First-principles data

Crystal & Symmetry & Functional & Calculated band gap E$_g$ [eV] \\
\hline
MgCd$_3$Zn$_2$Se$_6$ & Cm, No. 8 & sX-LDA & 1.7 \\